- InGaZnO4 quenched into the amorphous state at 3 K ps⁻¹, O atom (neighbours Ga at 1.94 Å (which has 5 O), Zn at 2.06 Å (4 O), In at 2.25 Å (5 O), In at 2.31 Å (5 O); 2.73 Å from the defect) at an O vacancy holding one H (charge +1; as H on metal; the missing O was bonded to 3 In and 1 Zn; nearest metals Zn at 2.0 Å, In at 2.0 Å, In at 2.7 Å, In at 3.1 Å and Ga at 3.3 Å): HSE06 on r2SCAN geometries (remark: such values missed their lab check; a learned potential made the glass) ¹⁷O quadrupole coupling constant (C_Q) -3.08 MHz, quadrupolar asymmetry 0.63
- amorphous indium gallium zinc oxide with an atomic ratio of In:Ga:Zn = 3:1:2, O atom (bonded to 4 In; 2.94 Å from the defect) at an O vacancy (charge 0; the missing O was bonded to 2 In and 1 Ga; nearest metals In at 1.7 Å, In at 1.9 Å, Ga at 2.3 Å, In at 3.3 Å and In at 3.7 Å): LAK on r2SCAN geometries (remark: such values missed their lab check; a learned potential made the glass; it may ionize in a larger cell; the sign means little, as η is near 1) ¹⁷O quadrupole coupling constant (C_Q) -1.84 MHz
- amorphous In-Ga-Zn oxide (In:Ga:Zn = 1:3:2), O atom (bonded to 2 Ga and 1 Zn at 1.82 to 2.13 Å), defect-free, quenched sample 1: r2SCAN with semicore states (remark: such values missed their lab check; a learned potential made the glass) ¹⁷O quadrupole coupling constant (C_Q) 4.85 MHz
- amorphous In-Ga-Zn oxide (In:Ga:Zn = 4:2:3), O atom (bonded to 2 In and 2 Ga; 3.03 Å from the defect) at an O vacancy holding one H (charge -1; as H on metal; the missing O was bonded to 2 In and 1 Ga; nearest metals Ga at 1.7 Å, In at 2.1 Å, Zn at 2.7 Å, In at 3.4 Å and Zn at 3.5 Å): LAK on r2SCAN geometries (remark: such values missed their lab check; a learned potential made the glass; it may ionize in a larger cell; metals trap two of the electrons, and in HSE06 such forms are almost never as stable as charge +1; includes a lasting rearrangement of the glass) ¹⁷O quadrupole coupling constant (C_Q) 4.37 MHz
- amorphous In-Ga-Zn oxide (In:Ga:Zn = 1:1:2), O atom (bonded to 2 In and 2 Zn; 2.75 Å from the defect) at an O vacancy holding one H (charge +1; as H on metal; the missing O was bonded to 1 In and 2 Zn; nearest metals Zn at 1.8 Å, Zn at 1.9 Å, In at 2.8 Å, Zn at 2.8 Å and Zn at 3.3 Å): r²SCAN (remark: such values missed their lab check; a learned potential made the glass; the sign means little, as η is near 1) ¹⁷O quadrupole coupling constant (C_Q) -2.87 MHz, quadrupolar asymmetry 0.95
- amorphous indium gallium zinc oxide with an atomic ratio of In:Ga:Zn = 2:1:1, O atom (bonded to 3 Ga; 2.75 Å from the defect) at an O vacancy (charge +2; the missing O was bonded to 1 In, 2 Ga and 1 Zn; nearest metals Ga at 2.1 Å, Ga at 2.2 Å, In at 2.7 Å, Ga at 3.0 Å and Zn at 3.1 Å): r²SCAN (remark: such values missed their lab check; a learned potential made the glass; includes a lasting rearrangement of the glass) ¹⁷O quadrupole coupling constant (C_Q) 5.28 MHz, quadrupolar asymmetry 0.17
- amorphous indium gallium zinc oxide with an atomic ratio of In:Ga:Zn = 2:3:1, O atom (bonded to 2 In and 1 Ga; 2.24 Å from the defect) at an O vacancy holding two H (charge 0; as two H on metals; the missing O was bonded to 2 In, 1 Ga and 1 Zn; nearest metals In at 1.8 Å, Ga at 2.1 Å, Zn at 2.4 Å, In at 2.4 Å and In at 3.4 Å): HSE06 on r2SCAN geometries (remark: such values missed their lab check; a learned potential made the glass) ¹⁷O quadrupole coupling constant (C_Q) 5.27 MHz
- amorphous In-Zn oxide (In:Zn = 1:3), O atom (bonded to 2 In and 2 Zn at 1.94 to 2.31 Å), defect-free, quenched sample 3: HSE06 on r2SCAN geometries (remark: such values missed their lab check; a learned potential made the glass) ¹⁷O quadrupole coupling constant (C_Q) 3.73 MHz
- amorphous oxide of In and Ga in the atomic ratio 3:1, O atom (bonded to 3 In and 1 Ga at 1.82 to 2.48 Å), pristine structure from quench run 4: r2SCAN with semicore states (remark: such values missed their lab check; a learned potential made the glass) ¹⁷O quadrupole coupling constant (C_Q) -3.41 MHz
- amorphous In-Ga oxide (In:Ga = 1:1), O atom (bonded to 1 In and 2 Ga; 3.46 Å from the defect) at an O vacancy holding one H (charge -1; as H on metal; the missing O was bonded to 3 In and 1 Ga; nearest metals Ga at 1.7 Å, In at 1.8 Å, In at 2.5 Å, Ga at 3.6 Å and Ga at 3.7 Å): r²SCAN (remark: such values missed their lab check; a learned potential made the glass; metals trap two of the electrons, and in HSE06 such forms are almost never as stable as charge +1) ¹⁷O quadrupole coupling constant (C_Q) 4.70 MHz, quadrupolar asymmetry 0.15
- amorphous In-Ga oxide (In:Ga = 1:5), O atom (bonded to 1 In and 2 Ga; 3.04 Å from the defect) at an O vacancy (charge +2; the missing O was bonded to 3 Ga; nearest metals Ga at 2.1 Å, Ga at 2.6 Å, Ga at 2.7 Å, Ga at 3.1 Å and Ga at 3.4 Å): r²SCAN (remark: such values missed their lab check; a learned potential made the glass; includes a lasting rearrangement of the glass) ¹⁷O quadrupole coupling constant (C_Q) 4.37 MHz, quadrupolar asymmetry 0.86
- amorphous indium gallium zinc oxide with an atomic ratio of In:Ga:Zn = 2:2:1, O atom (bonded to 2 Ga and 2 Zn; 2.52 Å from the defect) at interstitial H (charge -1; as H on metal; nearest metals Ga at 1.7 Å, Zn at 1.8 Å, Zn at 2.7 Å, Ga at 3.0 Å and Ga at 3.1 Å): LAK on r2SCAN geometries (remark: such values missed their lab check; a learned potential made the glass; usually not the lowest form at this charge) ¹⁷O quadrupole coupling constant (C_Q) -2.83 MHz